* monoclinic HfO<sub>2</sub> [P2<sub>1</sub>/c], S incorporated on the O sublattice, threefold O site, neutral, S relaxed off the site: r2SCAN on-site spring constant k<sub>min</sub> of sulfur in the most compliant direction 6.8 eV/Å², middle eigenvalue of the on-site force-constant matrix of S 12.9 eV/Å², maximum principal value of the onsite force-constant tensor Φ<sub>ii</sub> of the sulfur atom 32.1 eV/Å²
* GaAs, S incorporated on the As sublattice, in the q = +1 charge state: PBEsol on-site IFC of S (isotropic) 6.7 eV/Å²
* Ge, substitutional S dopant, +1 charge state with 1 unpaired e⁻: PBEsol (remark: from a small supercell, whose images affect the defect strongly; the host's gap nearly or wholly closes in this functional; sensitive to a small gap between the defect's levels) on-site spring constant k<sub>min</sub> of sulfur in the most compliant direction 4.1 eV/Å², middle eigenvalue of the on-site force-constant matrix of S 4.1 eV/Å², maximum principal value of the onsite force-constant tensor Φ<sub>ii</sub> of the sulfur atom 5.2 eV/Å²
* bixbyite In<sub>2</sub>O<sub>3</sub>, S incorporated on the O sublattice, charge-neutral: PBEsol on-site spring constant k<sub>min</sub> of sulfur in the most compliant direction 8.2 eV/Å², middle eigenvalue of the on-site force-constant matrix of S 10.4 eV/Å², maximum principal value of the onsite force-constant tensor Φ<sub>ii</sub> of the sulfur atom 21.7 eV/Å²
* ZnO, S incorporated on the O sublattice, charge-neutral: PBEsol on-site spring constant k<sub>min</sub> of sulfur in the most compliant direction 12.8 eV/Å², middle eigenvalue of the on-site force-constant matrix of S 13.1 eV/Å², maximum principal value of the onsite force-constant tensor Φ<sub>ii</sub> of the sulfur atom 13.1 eV/Å²
* wurtzite GaN [P63mc], S on N's site, charge +1: HSE06 on-site spring constant k<sub>min</sub> of sulfur in the most compliant direction 16.5 eV/Å², middle eigenvalue of the on-site force-constant matrix of S 16.5 eV/Å², maximum principal value of the onsite force-constant tensor Φ<sub>ii</sub> of the sulfur atom 16.7 eV/Å²